MPB, on r2SCAN with the gap of HSE06 predicts that La7Ta3W4O30 [P-1] has a shortest wavelength with anomalous dispersion in a waveguide of 580 nm.
r2SCAN, of the electrons alone, at long wavelengths predicts that HfOS (hafnium oxysulfide) [No. 198] has a birefringence Δn of 0.000 and an index of refraction (n) of 2.554.